{"formula": "cubic antiperovskite Ca3GeO", "xc": "LDA", "compression modulus [GPa]": 71}